Simulation summary

Sc5Pb3 in P63/mcm, (11-22) surface by r²SCAN → work function 3.67 eV
Sc2OsAl in P4/mmm, (102) surface by r²SCAN+rVV10 → work function 3.71 eV
(001)-oriented MnP-type palladium monogermanide surface in Pnma by r²SCAN → work function 4.62 eV
(31-1)-oriented CoTa$_{2}$Si$_{2}$ surface in C2/m by r²SCAN → work function 4.44 eV
(101)-oriented In$_{9}$Cu$_{11}$ surface in P2/m by r²SCAN → work function 4.37 eV
ThFe2SiC in Cmcm, (132) surface by r²SCAN → work function 3.37 eV
W11Al4 in P-1, (-221) surface by r²SCAN → work function 4.86 eV
(210)-oriented Pd$_{4}$Se surface in P-42$_{1}$c by r²SCAN → work function 4.92 eV
MnFe3Al4 in P4/mmm, (104) surface by r²SCAN → work function 4.61 eV
(112)-oriented PtZrGe$_{2}$ surface in P4/nmm by r²SCAN → work function 4.46 eV
(20-21)-oriented chromium monoarsenide surface in P6$_{3}$/mmc by r²SCAN → work function 4.78 eV
(11-22)-oriented Hf$_{5}$Si$_{3}$N surface in P6$_{3}$/mcm by r²SCAN → work function 3.77 eV
(101)-oriented PdBa$_{6}$ surface in Pnma by r²SCAN → work function 2.33 eV
(104)-oriented Al$_{3}$Fe$_{4}$Si surface in P4/mmm by r²SCAN → work function 4.63 eV
Th5Tc3 in P63/mcm, (10-11) surface by r²SCAN+rVV10 → work function 3.06 eV
(10-10)-oriented AlZr$_{2}$N surface in P6$_{3}$/mmc by PBEsol → work function 3.72 eV